First-principles data

Compound, System, Method, Remark, ⁷⁵As isotropic hyperfine coupling constant a_iso [MHz], Axial component T of the As-75 hyperfine tensor (A∥ = a_iso + 2T) [MHz]
gallium(III) arsenide, "gallium monovacancy adjacent to substitutional nitrogen on the arsenic site, charge -1, spin 1, about Cs symmetry, nucleus: As with 4 Ga at 2.45 to 2.48 Å, 4.08 Å from the atom with the most spin, mean of 2 alike", r²SCAN on HSE06 geometries, the isotropic part lacks core polarization; in a test radical the isotropic part was over 25% off the all-electron value, 12.5, 9.05